Simulation summary

- MoCl4 on NH-precovered Mo(110) (7.1 NH/nm²), 1.12 nm² cell: optB88-vdW//rev-vdW-DF2 (remark: the same calculation in rev-vdW-DF2 missed its lab check on clean surfaces; the layer rearranges into a higher form than its reference, and a lower one may exist; it may split as it lands; the layer has a lower arrangement that the search missed; the search may have missed a lower arrangement of the layer) chemisorption or physisorption energy (negative if bound) -4.80 eV
- TiCl4 adsorbed on a free monolayer of h-BN, coverage 0.74 per nm², intact: RPA+rSE@PBEsol//r²SCAN+rVV10 (remark: not checked against measurements) E_slab+ads − E_slab − E_ads,free -0.40 eV